Calculated properties

PBEsol ΔSCF on HSE06 geometries gives an O atom (bonded to 1 Si at 1.63 Å and 2 Hf at 2.05 to 2.19 Å; 5.9 Å into the amorphous HfSiO4 from the interface) in a stack of HfSiO4/Si(001) stack (remark: atoms' shifts narrowly missed their lab check; one small model of the interface) a core-level shift (CLS) of O 1s from its mean binding energy at interior sites of the amorphous HfSiO4 of 0.46 eV, an O 1s binding-energy shift in the initial-state approximation, referenced to the mean line inside the amorphous HfSiO4 layer of 0.42 eV and an electronic relaxation contribution to the O 1s BE shift from the average over interior oxygen atoms of the amorphous HfSiO4 of 0.04 eV.
r²SCAN ΔSCF predicts that an O atom (of a hydroxyl; neighbours Zn at 2.01 Å (which has 4 O), Zn at 2.06 Å (4 O), In at 2.34 Å (6 O); H at 0.968 Å; 0.97 Å from the defect) at interstitial H (charge -1; as a hydroxyl; nearest metals Zn at 2.6 Å, Zn at 2.7 Å, Zn at 2.8 Å, In at 2.9 Å and In at 3.3 Å) in a-InGaZnO4 cooled at a rate of 270 × 10¹² K/s (remark: a learned potential made the glass; metals trap two of the electrons, and in HSE06 such forms are almost never as stable as charge +1; includes a lasting rearrangement of the glass; without the cell's charged background, about 0.2 eV higher per unit of positive charge) has a ΔEB(O 1s) with respect to the pristine-film O average of 1.44 eV.
LAK ΔSCF on r²SCAN geometries gives an O atom (bonded to 3 Hf at 2.00 to 2.12 Å; 3.4 Å into the monoclinic HfO2(001) from the electrode's outer plane) in a stack of TaN–monoclinic HfO2–TaN junction with all three layers (001)-oriented (remark: atoms' shifts narrowly missed their lab check; one small model of the interface; the stack has a lower, rebuilt form; the shift's zero is unsure by a few tenths of an eV) an O 1s XPS chemical shift referenced to the average binding energy of sites 3 to 5.5 Å from the metal in monoclinic HfO2(001) of -0.41 eV.
r²SCAN ΔSCF on r²SCAN+rVV10 geometries gives an O atom (in ClMoO2; bonded to Mo) of reacted MoO2Cl2 (split into ClMoO2 (on Ge and Si) and Cl (on Si)) on bare Si0.5Ge0.5(100), with buckled dimers (p(2×2)) (coverage 0.82 per nm²) (remark: not checked against measurements; one random arrangement of the alloy; other products may be lower; less sure, as electrons probably drifted into a level that the hole pulls down) an O 1s CLS vs. Mo-bonded O in gas-phase MoO2Cl2 of -2.64 eV and a screening term in ΔEB(O 1s) relative to Mo-bound O in MoO2Cl2(g) of -2.81 eV.
LAK ΔSCF on r²SCAN geometries predicts that the O atom (of those within 4 Å) whose 1s level changes most at an O vacancy holding one H (charge +1) in amorphous InZnO_x (In/Zn = 1/5) (remark: not checked against measurements; a learned potential made the glass; without the cell's charged background, about 0.2 eV higher per unit of positive charge; some sites include a lasting rearrangement of the glass) has an avg. ΔBE(O 1s) (6 sites, vs. mean O BE of the defect-free film) of -0.01 eV, a ΔBE(O 1s) relative to the O mean in the defect-free film (min of 6 sites) of -0.84 eV and a ΔBE(O 1s) relative to the O mean in the defect-free film (max of 6 sites) of 0.63 eV.
HSE06 ΔSCF on HSE06+D3(BJ) geometries gives an O atom (bonded to 4 Hf at 2.09 to 2.43 Å; 2.6 Å from the defect's centre; 3.0 Å into the amorphous HfO2 from the interface) at an O dangling bond (backed by two Hf) (charge -1; 1.2 Å into the amorphous HfO2 from the interface) in a stack of amorphous HfO2/monolayer MoS2 stack (remark: atoms' shifts narrowly missed their lab check; one small model of the interface) an EB − ⟨EB⟩ for O 1s (average taken inside the amorphous HfO2 without the defect) of -0.36 eV.
HSE06 ΔSCF on r²SCAN geometries gives an O atom (of a hydroxyl; neighbours Zn at 1.99 Å (which has 5 O), In at 2.21 Å (6 O), In at 2.45 Å (6 O); H at 0.967 Å; 0.97 Å from the defect) at interstitial H (charge +1; as a hydroxyl; nearest metals Zn at 2.5 Å, Ga at 2.5 Å, In at 2.6 Å, In at 2.8 Å and In at 2.9 Å) in amorphous oxide with a metal composition of In:Ga:Zn = 3:1:2 (remark: a learned potential made the glass; without the cell's charged background, about 0.2 eV higher per unit of positive charge) a ΔEB(O 1s) with respect to the pristine-film O average of 1.62 eV.
PBEsol ΔSCF on HSE06 geometries gives an O atom (bonded to 1 Si at 1.64 Å and 2 Hf at 2.19 to 2.22 Å; 4.5 Å from the defect's centre; 0.9 Å into the amorphous HfO2 from the interface) at an O vacancy (charge 0; 3.1 Å into the amorphous SiO2 from the interface) in a stack of non-crystalline HfO2 layer over a non-crystalline SiO2 underlayer (remark: atoms' shifts narrowly missed their lab check; one small model of the interface) an EB − ⟨EB⟩ for O 1s (average taken inside the amorphous HfO2 without the defect) of 0.83 eV, an initial-state part of ΔEB(O 1s) w.r.t. the mean EB of interior sites in amorphous HfO2 with the defect absent of 0.29 eV and a final-state relaxation component of the oxygen 1s photoemission shift from the average line inside the amorphous HfO2 before the defect is introduced of 0.54 eV.